Rb₂K₂P₃ (Cmcm)
functional: r2SCAN+rVV10
ΔE to next VB (same spin): 0.09 eV

CsTl₂GaF₆ (R3̄m)
functional: DFT-r2SCAN
gallium 4s occupation number per atom: 0.4
centroid of the occupied Ga 4s PDOS (E_VBM = 0): -5.41 eV
gallium 4p occupation number per atom: 0.6
centroid of the occupied Ga 4p PDOS (E_VBM = 0): -3.69 eV
fluorine 2p occupation number per atom: 5.6
centroid of the occupied F 2p PDOS (E_VBM = 0): -2.22 eV

Lu₃Pd₄ (R3̄)
functional: DFT-r2SCAN
N(EF): 0.36 per eV per atom

SrNi₂Pt₃ (P6/mmm)
functional: DFT-r2SCAN
net magnetic moment μ: 0.0 μB per atom

MgPdGa (P6̄m2)
functional: DFT-r2SCAN
N(EF): 0.26 per eV per atom

CaY₃Se₄ (Cmmm)
functional: DFT-r2SCAN
ε1 at 633 nm: -2.8
imaginary permittivity ε″ at 633 nm: 1.7

Sc₂PdPtGa₄ (Amm2)
functional: DFT-r2SCAN
interband contribution to ε2 at 3 eV: 12
interband contribution to ε2 at 5 eV: 8.9

Ca₈RhAu₂ (C2/m)
functional: DFT-r2SCAN
elastic constant C44: 13.5 GPa
elastic constant C55: 12.7 GPa
elastic constant C66: 17.0 GPa
elastic constant C15: 4.7 GPa
elastic constant C25: 0.6 GPa
elastic constant C35: 2.5 GPa